Calculated properties

PBEsol predicts that AsCa2Mg2P3Sr2 [Cm, monoclinic] (strained +2.25% in shear between [001] and [010]) has a minimum optical phonon frequency ω_min at the Γ point (imaginary modes negative) of 81.72 cm⁻¹.
HSE06 gives GaLiSe4Zn2 [I-42m, tetragonal] a minimum optical phonon frequency ω_min at the Γ point (imaginary modes negative) of 76.05 cm⁻¹.